Simulation summary

We ran transition-state theory on r2SCAN+rVV10 (no better than guessing on published processes) on the initial uptake of isopropoxodimethylaluminium with no inhibitor on Mo(110) (clean) vs. a-SiO₂ (4.1 OH nm⁻²) (partial pressure of the precursor: 10 Pa) (remark: this method missed its lab check on sticking probabilities; first steps on ideal surfaces, not a film's selectivity; one patch of a glass that a learned potential made; the reference surface relaxed to a lower form; the slab has a lower form; this approach missed its lab check on selectivity; uptake on Mo(110) may be too high; uptake on SiO2 may be too high) and found that its log10[uptake rate on Mo(110) / uptake rate on SiO₂] at 150 °C is 0.0, its log10[uptake rate on Mo(110) / uptake rate on SiO₂] at 250 °C is 0.0 and its log10[uptake rate on Mo(110) / uptake rate on SiO₂] at 350 °C is 0.0.